DFT results

aniline adsorbed on bare amorphous HfO2, undissociated, 0.84 molecules/nm² | r²SCAN+rVV10 (remark: one small patch, and a learned potential made the glass) | deformation energy of the surface: 0.30 eV | E_def(adsorbate): 0.07 eV | adsorbate-surface interaction energy E_int at the adsorbed geometry: -2.50 eV | nonlocal dispersion component of E_ads: -0.55 eV
pyridine adsorbed on GaAs(110), with one OH on each top Ga and one H on each top As, undissociated, 0.74 molecules/nm² | r²SCAN+rVV10 (remark: the surface is metastable, as it has a lower form) | deformation energy of the surface: 0.09 eV | E_def(adsorbate): 0.01 eV | adsorbate-surface interaction energy E_int at the adsorbed geometry: -0.84 eV | nonlocal dispersion component of E_ads: -0.29 eV
aniline adsorbed on TiN(111), with a full layer of F in the places of the next N, undissociated, 1.08 molecules/nm² | r²SCAN+rVV10 (remark: an idealized termination) | deformation energy of the surface: 0.02 eV | E_def(adsorbate): 0.00 eV | adsorbate-surface interaction energy E_int at the adsorbed geometry: -0.60 eV | nonlocal dispersion component of E_ads: -0.42 eV
MgCp2 adsorbed on fluorinated rutile TiO2(110), with 5.2 terminal F and 5.2 bridging F per nm², undissociated, 0.87 molecules/nm² | r²SCAN+rVV10 (remark: partly dissociated, with a bond stretched by over 18%; the gap nearly closes, so it's sensitive to the cell and method; the surface is metastable, as it has a lower form) | deformation energy of the surface: 1.17 eV | E_def(adsorbate): 2.11 eV | adsorbate-surface interaction energy E_int at the adsorbed geometry: -5.03 eV | nonlocal dispersion component of E_ads: -0.46 eV
SiMe3(NHSiMe3) adsorbed on fluorinated bixbyite Y2O3(111), with 3.1 bridging F per nm², undissociated, 0.52 molecules/nm² | r²SCAN+rVV10 | deformation energy of the surface: 0.12 eV | E_def(adsorbate): 0.34 eV | adsorbate-surface interaction energy E_int at the adsorbed geometry: -1.63 eV | nonlocal dispersion component of E_ads: -0.63 eV
C2H6 adsorbate on a clean AlN(10-10) substrate, undissociated, 1.08 molecules/nm² | r²SCAN+rVV10 | deformation energy of the surface: 0.03 eV | E_def(adsorbate): 0.10 eV | adsorbate-surface interaction energy E_int at the adsorbed geometry: -0.64 eV | nonlocal dispersion component of E_ads: -0.21 eV
adsorbed Mo(CO)6 on an unsupported WS2 monolayer, undissociated, 0.72 molecules/nm² | r²SCAN+rVV10 | deformation energy of the surface: 0.00 eV | E_def(adsorbate): 0.01 eV | adsorbate-surface interaction energy E_int at the adsorbed geometry: -0.38 eV | nonlocal dispersion component of E_ads: -0.33 eV
W(NtBu)2(NMe2)2 adsorbed on bare β-Si3N4(0001), undissociated, 0.67 molecules/nm² | r²SCAN+rVV10 (remark: partly dissociated, with a bond stretched by over 18%; the surface is metastable, as it has a lower form) | deformation energy of the surface: 2.89 eV | E_def(adsorbate): 7.08 eV | adsorbate-surface interaction energy E_int at the adsorbed geometry: -15.71 eV | nonlocal dispersion component of E_ads: -1.32 eV
WF6 adsorbed on hydroxylated tetragonal SrTiO3(001), SrO-ended, with 3.3 OH that bridge two Sr and 3.3 lattice OH per nm², coverage 0.83 per nm², intact | r²SCAN+rVV10 (remark: the real surface's reconstruction is left out; the surface is metastable, as it has a lower form; a bond of the surface opens) | deformation energy of the surface: 2.46 eV | E_def(adsorbate): 3.72 eV | adsorbate-surface interaction energy E_int at the adsorbed geometry: -9.73 eV | nonlocal dispersion component of E_ads: -0.49 eV
Ge(100)-(2×1) with one OH and one H on each dimer (OH all on the same side of the row) and adsorbed SiF4, undissociated, 0.78 molecules/nm² | r²SCAN+rVV10 | deformation energy of the surface: 0.24 eV | E_def(adsorbate): 1.41 eV | adsorbate-surface interaction energy E_int at the adsorbed geometry: -2.34 eV | nonlocal dispersion component of E_ads: -0.25 eV | change in vibrational zero-point energy (ZPE) due to adsorption: 0.02 eV | highest harmonic vibrational frequency of the adsorbate: 963 1/cm
MoO2Cl2 adsorbed on fluorinated rutile GeO2(110), with 5.6 terminal F and 5.6 bridging F per nm², coverage 0.93 per nm², intact | r²SCAN+rVV10 (remark: at best metastable, as a reacted form is lower in r2SCAN+rVV10) | deformation energy of the surface: 0.01 eV | E_def(adsorbate): 0.03 eV | adsorbate-surface interaction energy E_int at the adsorbed geometry: -0.54 eV | nonlocal dispersion component of E_ads: -0.31 eV | change in vibrational zero-point energy (ZPE) due to adsorption: 0.02 eV | highest harmonic vibrational frequency of the adsorbate: 1034 1/cm
SiH2(NHtBu)2 adsorbed on bare In0.5Ga0.5As(110), undissociated, 0.51 molecules/nm² | r²SCAN+rVV10 (remark: the alloy is an ordered stand-in) | deformation energy of the surface: 0.27 eV | E_def(adsorbate): 0.41 eV | adsorbate-surface interaction energy E_int at the adsorbed geometry: -1.89 eV | nonlocal dispersion component of E_ads: -0.59 eV